Simulation summary

crystal  functional  remark  result
A15 W(100)/tetragonal Ag2BaGeS4(001)  r2SCAN+rVV10  this method failed a lab check: work of separation  work of separation 2.53 J/m²
trigonal SrZn2As2(0001)/rhombohedral Al2O3(0001)  r2SCAN+rVV10  -  work of separation 1.05 J/m²; shortest distance across 2.05 Å; interface dipole 0.229 eV
body-centered cubic Na(110)/body-centered cubic Nb(110), lattice match 3  r2SCAN+rVV10  -  work of separation 1.28 J/m²; shortest distance across 3.04 Å; contact potential -1.77 eV
tetragonal Sn(110)/tetragonal Hf3Si2(100), lattice match 4  r2SCAN+rVV10  -  work of separation 2.45 J/m²; shortest distance across 2.63 Å; contact potential 1.11 eV